gallium monoxide [P41212], V_O defect by r2SCAN with HSE06 band edges => emission width at 300 K (electron capture at charge +2) 0.67 eV
xenotime-type scandium arsenate, H_i defect by r2SCAN with HSE06 band edges (remark: further charges may be stable) => emission width at 300 K (hole capture at charge -1) 1.03 eV